Computed values

marcasite-type iron diselenide by r2SCAN -> incompressibility 126 GPa [lab value: bulk modulus = 114.1 GPa (marcasite type (ferroselite), single crystal, 298 K, third-order Birch-Murnaghan fit, pressure derivative fixed at 4.6, X-ray diffraction under pressure)]
Sr3Ca2ZnN3Cl3 (space group Cm) by PET-MAD-S 1.6+D3(BJ) (machine-learned potential) -> incompressibility 58 GPa
MgRhZn (space group Pm) by PET-MAD-S 1.6 (machine-learned potential) (remark: doubtful) -> incompressibility 113 GPa
Ba2Br5 (space group Ibam) by PET-MAD-S 1.6 (machine-learned potential) -> incompressibility 28 GPa
WTi3C4 (space group Amm2) by PBEsol -> incompressibility 193 GPa
GeSiN2O (space group Cc) by PBEsol -> incompressibility 96 GPa
Rb2NaInI4 (space group P2/m) by PET-MAD-S 1.6 (machine-learned potential) -> incompressibility 13 GPa
Ta8Ag (space group I4/mmm) by EAM (force field) -> incompressibility 171 GPa
Bi2S2Se (space group Immm) by PET-OMAD-S (machine-learned potential) -> incompressibility 41 GPa
CdHg2ZnTeS3 (space group Amm2) by MACE-MPA-0 (machine-learned potential) -> incompressibility 45 GPa
Sr4As2ClBr (space group P2/m) by PET-MAD-S 1.6 (machine-learned potential) -> incompressibility 30 GPa
TaW2N3 (space group R32) by PET-OMat-S (machine-learned potential) -> incompressibility 344 GPa